| formula | symmetry | case | method | remark | result | experiment |
|---|---|---|---|---|---|---|
| LiCuTe | F-43m | - | r2SCAN+rVV10 | - | shallow-donor binding energy in the hydrogenic effective-mass approximation 18.3 meV; donor Bohr radius 34.3 Å; ε_static (point-charge screening) 11.5 | - |
| Th2NiN | Cmcm | (130) face, NM calculation | LDA | - | surface energy per unit area 1.26 J/m^2 | - |
| TaIr3Au2 | P-3m1 | - | r²SCAN | - | net spin moment 0.00 μ_B/atom | - |
| B2 IrAl | Pm-3m | - | r²SCAN | - | mass per unit volume 13.60 g/cm3; energy relative to competing phases -131 meV/atom; E_coh per atom 6.39 eV per atom; total DOS at the Fermi energy 0.18 per eV per atom | density 13.709 g/cm³ (X-ray) |
| KCu3O4 | P4/mmm | (001) face | r²SCAN | - | surface energy per unit area 0.28 J/m^2 | - |
| reidite (zirconium silicate) | - | - | r²SCAN | - | shear modulus μ 115 GPa; modulus of elasticity 298 GPa | ZrSiO4 (zircon, I41/amd): shear modulus 109 GPa (single crystal, 298 K, isotropic average, nonmetamict), Young's modulus 165 GPa (ceramic, 298 K) |
| FeHfN2 | P3m1 | - | r²SCAN | - | K0 212 GPa | - |
| Ca3La2Ni7 | R3m | - | r2SCAN+rVV10 | - | calculated energy gap 0.00 eV | - |
| Ca3Y2Te6 | C2/m | - | derived from HSE06, and from the study of doping limits (r2SCAN+rVV10, against HSE06's band edges) | - | width of the Fermi-level window between the doping limits 1.26 eV | - |
| Cu18Ni4Te15 | P4mm | - | r²SCAN | - | net spin moment 0.00 μ_B/atom | - |
| ScCoAl | Pnma | - | GGA-PBEsol | - | mass per unit volume 4.77 g/cm3; energy relative to competing phases 27 meV/atom; total DOS at the Fermi energy 0.64 per eV per atom | - |
| Al5O3N3 | Pmm2 | (100) face | r²SCAN | may be polar | surface energy per unit area 2.23 J/m^2 | - |
| Fe2Al3Si | Fd-3m | - | r²SCAN | - | shear modulus μ 94 GPa; modulus of elasticity 229 GPa | - |
| Ba3Si2O7 | R-3c | - | HSE | - | calculated minimum direct energy gap 3.66 eV | - |
| Ba2(BO3)I | P-3m1 | - | r2SCAN+U ΔSCF, scaled to measurement | - | estimated position of the lowest-energy 4f–5d absorption of trivalent cerium 3.55 eV | - |
| OsSeS | Pmn2_1 | - | r²SCAN | - | volume 17.0 Å³/atom | - |
| Sr2ZnAsN | P4/mmm | - | r²SCAN | - | formation energy per atom -0.84 eV per atom | - |
| Be2SiS2Br4 | Fdd2 | - | r²SCAN | - | shear modulus μ 11 GPa; modulus of elasticity 27 GPa | - |
| IrOsSbTeSeS | P2_1 | (001) face | r2SCAN+rVV10 | - | surface energy per unit area 1.14 J/m^2 | - |
| Ba2PdH4 | Pnma | (201) face | r2SCAN+rVV10 | - | surface energy per unit area 0.61 J/m^2 | - |
| zinc metavanadate | P4_2/mnm | - | r2SCAN+rVV10 | - | formation energy per atom -2.26 eV per atom | - |
| beta-bismuth(III) oxide | - | - | HSEsol | - | net spin moment 0.00 μ_B/atom | - |
| KPtSi | P6_3/mmc | - | r²SCAN | - | shear modulus μ 9 GPa; modulus of elasticity 26 GPa | - |
| Ag2Nb13S24 | P3m1 | - | r²SCAN | - | calculated energy gap 0.00 eV | - |
| Li6Ag4Cd2In7AsSe4S16 | I-4 | - | r2SCAN+rVV10 | - | net spin moment 0.00 μ_B/atom | - |
| TiCdAl2As4 | I-4 | (100) face | r²SCAN | - | surface energy per unit area 0.96 J/m^2 | - |
| Y4Ir2N | Fd-3m | He interstitial | r²SCAN | - | Δμ_tot of the cell upon incorporation of a single He atom 1.37 μB | - |
| Ta4Rh3 | P6/mmm | (30-31) face | r²SCAN | - | surface energy per unit area 2.65 J/m^2 | - |
| La2O | P4/mmm | - | r2SCAN+rVV10 | - | formation energy per atom -2.06 eV per atom | - |
| Sc6WO12 | R-3 | - | r2SCAN+rVV10 | - | net spin moment 0.00 μ_B/atom | - |
| K3Mg3SbAs2 | Cmme | - | r2SCAN+rVV10 | - | mass per unit volume 3.03 g/cm3; energy relative to competing phases 9 meV/atom; E_coh per atom 2.71 eV per atom | - |
| Ba3Lu2O6 | I4/mmm | - | r²SCAN | - | volume 18.0 Å³/atom | - |